First-principles data

ordered Hg$_{0.5}$Zn$_{0.5}$S (space group R3m), (0001)-plane biaxial strain: +3%, cell clamped out of plane by Stillinger-Weber (force field) => energy difference ΔE with respect to the unstrained lattice 23.69 meV/atom, average in-plane stress (tensile positive) 5.346 GPa
ordered In$_{0.5}$Al$_{1.5}$O$_3$ (space group R$\bar{3}$) by DFT-PBE => cell parameter a 4.996 Å, unit-cell parameter c 27.14 Å, mass per unit volume 4.955 g/cm3, ⟨d$_{NN}$⟩ 1.912 Å